{"formula": "oxygen atom transfer between Co(CO)₃ and N₂O to give CoO(CO)₃ and N₂ in the gas phase", "xc": "PBE0-D3(BJ)//ωB97X-D3(BJ)", "remark": "the same calculation in ωB97M-V missed its lab check on activation energies; spin-contaminated", "transition-state enthalpy at 298 K (relative to the separated reactants, doublet path, step 1 of 2) [kJ/mol]": 90.2}
{"formula": "clean p(2×2)-reconstructed Si(100) surface with asymmetric (buckled) dimers after uptake of 5.1 HCl/nm²", "case": "removal of one surface atom as SiHCl(g), surface area of 1.18 nm² per cell", "xc": "rev-vdW-DF2//r2SCAN+rVV10", "remark": "not checked against measurements; a rebuilt layer, which a real surface needn't reach; an upper bound", "removal energy (at the easiest site found, with any ligands taken from the surface) [eV]": 3.70}
{"formula": "sinoite (Si₂N₂O)", "case": "zinc at the silicon position, charge +1, spin 3/2, about C1 symmetry, nucleus: O with 2 Si at 1.61 to 1.64 Å, 2.64 Å from the atom with the most spin", "xc": "r2SCAN on HSE06 geometries", "remark": "not fully relaxed; in a test radical the isotropic part was over 25% off the all-electron value", "isotropic ¹⁷O hyperfine coupling a [MHz]": -4.14, "axial ¹⁷O hyperfine coupling b (A∥ = a + 2b) [MHz]": -1.75}
{"formula": "amorphous In-Ga-Zn oxide (In:Ga:Zn = 2:1:1)", "case": "Zn atom (bonded to 4 O; 3.74 Å from the defect) at an O vacancy holding one H (charge -1; as H on metal; the missing O was bonded to 1 Ga and 2 Zn; nearest metals Zn at 1.6 Å, Ga at 1.6 Å, Zn at 2.2 Å, Zn at 2.6 Å and In at 3.3 Å)", "xc": "DFT (r2SCAN)", "remark": "such values missed their lab check; a learned potential made the glass; the structure isn't a minimum in HSE06; it may ionize in a larger cell; metals trap two of the electrons, and in HSE06 such forms are almost never as stable as charge +1", "quadrupole coupling C_Q of ⁶⁷Zn [MHz]": 21.1, "field-gradient asymmetry η": 0.89}
{"formula": "wurtzite ZnO alloyed with Mg at 33.3% of the cation sites", "case": "(0001) film, biaxial strain ε = -3%, one Zn₃₂Mg₁₆O₄₈ quasirandom cell, no domain walls", "xc": "r2SCAN+rVV10", "remark": "not checked against measurements", "piezoelectric constant e33 [C/m²]": 1.04, "piezoelectric constant e31 [C/m²]": -0.78, "piezoelectric constant e15 [C/m²]": -0.64, "piezoelectric constant e31,f of a clamped film [C/m²]": -1.24}
{"formula": "180° domain wall on (010) in polar orthorhombic (Pca21) HfO₂", "case": "unflipped tetragonal pattern, half-cell-shifted polar layers, under -1.5% (a) and 0% (b) strain orthogonal to the polar axis", "xc": "r2SCAN+rVV10", "mean bond length of Hf (inside a domain) [Å]": 2.136, "mean bond length of Hf (at the wall) [Å]": 2.168, "mean bond length of Hf (at the moving wall's transition state) [Å]": 2.215}
{"formula": "gaseous Ir(C2H4)(SiH3)2Cp", "xc": "ωB97X-D3(BJ)", "dipole moment [D]": 4.49}
{"formula": "clean α-Al₂O₃(0001) slab", "case": "surface Al atom (bonded to 3 O, and to C of the adsorbate; 0.6 Å above the adsorbate-free surface's top heavy atom) beside reacted ZnMe2 (split into CH3Zn (on O) and CH3 (on Al)), surface concentration Γ = 0.73 nm⁻²", "xc": "r2SCAN ΔSCF on r2SCAN+rVV10 geometries", "remark": "its lab check passed, but had no case like this; its calibration, in a metal, may not carry over; other products may be lower", "core-level Al 2p3/2 binding energy (from the vacuum level of the adsorbate-free surface, calibrated to one measured line) [eV]": 77.30}
{"formula": "amorphous InGaZnO₄ with 6.9 OH/nm²", "case": "reaction HfCl4 → HfCl3* + Cl* at a full inhibitor layer of butanethiol (bound by BuSH + OH* → C4H9S* + H2O; 5.2 per nm²), A = 1.16 nm² per cell", "xc": "HSE06-D3(BJ)//r2SCAN+rVV10", "remark": "not checked against measurements; a surface atom is drawn up, over an unknown barrier; one patch of a glass that a learned potential made; the slab has a lower form; the top may be a constrained point on the way into the layer", "transition-state energy (relative to the separated reactants) [eV]": 0.44, "shift of the transition-state energy by the inhibitor (inhibited less uninhibited surface, each at its best site) [eV]": 2.30}
{"formula": "a-InGaO (In:Ga = 3:1)", "case": "O atom (neighbours Ga at 1.92 Å (which has 4 O), Ga at 1.92 Å (3 O), In at 2.39 Å (7 O), In at 2.44 Å (6 O); 3.07 Å from the defect) at an O vacancy (charge +1; the missing O was bonded to 2 In and 1 Ga; nearest metals Ga at 1.8 Å, In at 2.5 Å, In at 2.6 Å, Ga at 2.9 Å and In at 3.6 Å)", "xc": "DFT (r2SCAN)", "remark": "a learned potential made the glass; it may ionize in a larger cell; this form is never the stable one in HSE06", "net s spin on the atom (in its PAW sphere) [electrons]": 0.005, "net p spin on the atom (in its PAW sphere) [electrons]": 0.050}
{"formula": "indium-doped SiGe (F-43m) with a dopant concentration of 8.7×10²⁰ atoms/cm³ (3.7% of the germanium replaced)", "case": "ordered alloy, neutral dopants in a periodic supercell, undoped r2SCAN lattice parameters, without SOC", "xc": "DFT (r2SCAN)", "remark": "not checked against measurements", "Fermi level below the valence band edge (undoped host with as many holes in jellium) [eV]": 0.328}
{"formula": "single Ti_Si defect 0.5 Å beneath the Si-terminated t-WSi₂(112) surface", "case": "optimized geometry has Ti off its nominal site", "xc": "rev-vdW-DF2", "height of Ti above the clean surface's top atoms [Å]": 0.23, "displacement of Ti from the lattice site [Å]": 1.22, "distance from Ti to the nearest Si [Å]": 2.48, "distance from Ti to the nearest W [Å]": 2.68, "Bader charge of Ti [e]": 1.07, "largest displacement of a host atom [Å]": 0.83}
{"formula": "β-Ga₂O₃", "sg": "C2/m", "case": "magnesium at the gallium position, q = -1 defect at the Ga(oct) position", "xc": "DFT (r2SCAN)", "distance from Mg to O (the 5th to 6th nearest O) [Å]": 2.14, "stretching force constant between Mg and O (the 5th to 6th nearest O) [eV/Å²]": 1.1}
{"formula": "β-Si₃N₄", "case": "nitrogen-site vacancy complexed with phosphorus at the silicon position, energetically preferred configuration in each charge state", "xc": "hybrid DFT (HSE06)", "remark": "not checked against measurements", "relaxation volume (charge 0) [Å³]": -3.8, "slope of the formation energy with tensile biaxial strain in the (001) plane (charge 0) [meV/%]": 229, "slope of the formation energy with tensile strain under uniaxial stress along [100] (charge 0, minimum over orientations) [meV/%]": 29, "slope of the formation energy with tensile strain under uniaxial stress along [100] (charge 0, maximum over orientations) [meV/%]": 97}
{"formula": "7 at.% F-doped silica glass (SiOF) modeled as Si₃₆F₈O₆₈", "case": "reaction Si-O + HF → Si-F + H-O of one molecule with one Si-O bond, single site picked for low TS energy, d(Si–O) = 1.63 Å, attacked Si coordination 4 O, leaving O coordination 2 Si, ∠Si–O–Si = 132°, results for the product", "xc": "r2SCAN+rVV10", "remark": "the glass is a bond-switching model", "Bader charge of the attacked Si [e]": 3.28, "Bader charge of the leaving O [e]": -1.46, "Bader charge of the molecule's F [e]": -0.85, "Bader charge of the transferred H [e]": 0.67}
{"formula": "aqueous equilibrium [BaCl(H2O)7]⁺ + H2O ⇌ [BaCl(OH)(H2O)7] + H⁺", "xc": "r2SCAN-D4/SMD//B3LYP-D4 with 12 explicit outer waters", "remark": "the same calculation in ωB97M-V/SMD missed its lab check; the method's mean absolute error on like measurements is 2.6 log units; a structure keeps a stray imaginary mode; a species often fell apart among outer waters", "pKa at 25 °C": 12.3}
{"formula": "SiGe (F-43m) with Sn on 6.25% of the Ge sites (1.5×10²¹ cm⁻³)", "case": "ordered alloy, periodic array of neutral dopants, at the undoped r2SCAN lattice, no spin-orbit coupling", "xc": "DFT (r2SCAN)", "remark": "not checked against measurements", "number of free carriers per dopant in the host's bands": 0.00}
{"formula": "elementary step Al(CH₃)₂Cl* + * → Al(CH₃)₂* + Cl* on Al₃Ta(110) with Al termination", "xc": "harmonic transition-state theory on rev-vdW-DF2", "remark": "this method missed its lab check on barriers; the saddle is mainly another motion than the bond's breaking", "log10 of the forward rate constant in s⁻¹ (200 °C)": 7.0, "log10 of the forward rate constant in s⁻¹ (300 °C)": 8.0, "log10 of the forward rate constant in s⁻¹ (400 °C)": 8.8, "log10 of the backward rate constant in s⁻¹ (300 °C, per site at unit coverages)": 10.9, "log10 of the reaction probability per collision from the gas (300 °C)": 0.0}
{"formula": "substitutional F on the O site in amorphous In-Zn-O (In:Zn = 2:1)", "case": "at an O position whose bonds measured 1.89 and 1.98 Å to Zn and 2.15 and 2.18 Å to In before the defect was created", "xc": "hybrid DFT (HSE06)", "remark": "a learned potential made the glass; not checked against measurements; one site in one model", "reaction energy of filling the O vacancy (negative if favourable) (from ½F2, charge +2 when empty and +1 when filled, Fermi level at the conduction band minimum) [eV]": -3.22}
{"formula": "Al₃Y", "sg": "P6₃/mmc", "case": "0.2 at% Y above stoichiometry", "xc": "RPBE + transition-state theory with r2SCAN vibrations", "remark": "the same calculation in r2SCAN missed its lab check on diffusion in compounds; a lower path may exist", "Arrhenius activation energy at 300 °C of the net-transport (not tracer) diffusivity of Y (in the basal plane) [eV]": 2.27, "log10 of the net-transport (not tracer) diffusivity of Y in cm²/s at 100 °C (in the basal plane)": -33.3, "log10 of the net-transport (not tracer) diffusivity of Y in cm²/s at 300 °C (in the basal plane)": -22.6, "log10 of the net-transport (not tracer) diffusivity of Y in cm²/s at 400 °C (in the basal plane)": -19.7}
{"formula": "amorphous In-Ga-Zn oxide (In:Ga:Zn = 1:3:2)", "case": "O atom (neighbours Zn at 1.99 Å (which has 5 O), Zn at 2.00 Å (4 O), Zn at 2.05 Å (4 O), In at 2.19 Å (5 O); 3.87 Å from the defect) at an O vacancy holding one H (charge 0; as H on metal; the missing O was bonded to 1 In and 3 Ga; nearest metals Ga at 1.7 Å, In at 2.2 Å, Ga at 2.3 Å, Ga at 2.4 Å and Ga at 3.0 Å)", "xc": "LAK on r2SCAN geometries", "remark": "a learned potential made the glass; this form is never the stable one in HSE06", "net s spin on the atom (in its PAW sphere) [electrons]": 0.003, "net p spin on the atom (in its PAW sphere) [electrons]": 0.041}
{"formula": "the reaction CH3CH2OH* → CH3CHOH* + H* on Mo(110) precovered with 5.3 Br per nm²", "case": "1.12 nm² cell", "xc": "RPBE//rev-vdW-DF2", "remark": "the layer rearranges into a higher form than its reference, and a lower one may exist; the barrier may be too high, as the path starts above the reactants' lowest state", "activation barrier from the adsorbed reactant [eV]": 1.29, "reverse activation barrier from the separately adsorbed products [eV]": 0.72}
{"formula": "reaction cyclo[C(CH)CHCHCHCH]* → cyclo[CCHCHCHCH]* + CH* on Ni-terminated δ-Ni2Si(100) (axes b < a < c)", "xc": "optB88-vdW//rev-vdW-DF2", "remark": "the same calculation in rev-vdW-DF2 missed its lab check", "activation barrier from the adsorbed reactant [eV]": 2.02}
{"formula": "first intermediate of the wet-etch step in which aqueous HF breaks the Si-N bond of the silicon nitride cluster SiF₃-NHSi(OH)₃", "case": "3 further explicit waters, etchant at 1 mol/L, associative path; at this point: adduct", "xc": "ωB97M-V/SMD//B3LYP-D4", "Si-N Wiberg bond order (bond to the leaving group)": 0.76, "intrinsic atomic orbital charge on the central Si [e]": 2.01, "intrinsic atomic orbital charge on the leaving N [e]": -1.22}